TaAs2 in C2/m, no. 12 by DFT (r2SCAN) => compression modulus 144 GPa